Calculated properties

crystal; space group; case; functional; remark; V_rel (q = +2, E_F = VBM) [Å3]; charge-state +2 relaxation volume, Fermi level pinned to the conduction band edge [Å3]; change in formation energy per unit tensile biaxial strain in the (001) plane for charge state +2 with the Fermi level at the valence band maximum [meV/%]; strain derivative of the defect formation energy for uniaxial stress along [110] (tensile strain positive), charge state +2, E_F at the VBM, minimum over defect orientations [meV/%]; strain coefficient of the formation energy (tension positive) for uniaxial loading along [110] with free lateral relaxation, most positive over orientations, charge +2, Fermi level at E_V [meV/%]
zinc-blende GaAs; No. 216; S on the As site complexed with Sn on the Ga site (S_As–Sn_Ga), global-minimum configuration found for each charge state; DD-r²SCAN; the pair may not be bound; 12.0; 48.5; -64; -33; -30